Relaxed structures from a DFT study of the aqueous cleavage of the Si-O bond of Si(CH3)(OH)2-OSiH3 (a cluster model of a low-k organosilicate) by water (helped by H3PO4); 3 further explicit waters

They can include metastable forms and fragments. Learned potentials proposed many of the starting structures.

The products' complex (1 C, 19 H, 11 O, 1 P and 2 Si atoms, singlet), relaxed in B3LYP-D4 in a continuum of water:
34
pbc="F F F"
C -2.689 2.283 -2.408
Si -1.284 1.449 -1.563
O 0.138 2.016 -2.162
O -1.439 -0.177 -1.757
O 0.957 -1.601 -1.324
Si 1.349 -2.784 -2.435
O 0.627 3.106 1.26
O -0.952 -0.167 1.784
P 0.544 -0.549 2.062
O 1.508 0.536 1.714
O 0.631 -0.928 3.57
O 0.83 -1.906 1.312
O -0.971 -2.731 4.486
O 2.19 0.684 -0.914
O -1.307 1.724 0.08
H -2.665 2.093 -3.493
H -3.649 1.915 -2.015
H -2.647 3.372 -2.246
H 0.961 1.638 -1.77
H -0.661 -0.739 -1.547
H 1.257 -2.239 -3.81
H 2.723 -3.285 -2.191
H 0.362 -3.867 -2.239
H 1.011 2.244 1.55
H 0.373 3.562 2.077
H -1.115 0.559 1.085
H 2.055 0.698 0.067
H -0.015 -1.641 3.91
H -1.862 -2.375 4.636
H -1.098 -3.45 3.845
H 1.522 -0.771 -1.274
H 3.14 0.8 -1.069
H -0.663 2.383 0.467
H 0.837 -1.848 0.31
